Calculated properties

We ran PBEsol on HSE06 geometries on interstitial Mo in wurtzite GaN (space group P63mc) (charge +3, spin 3/2, about Cs symmetry, nucleus: Mo with 6 N at 2.04 to 2.45 Å and 5 Ga at 2.44 to 2.69 Å, part of the defect and with the most spin) (remark: transition-metal guests' couplings missed their lab check; the orbital term is left out, and may be large) and found that its ⁹⁵Mo Fermi-contact hyperfine constant is 48.7 MHz and its anisotropic ⁹⁵Mo hyperfine constant b (A∥ = a + 2b) is -1.09 MHz.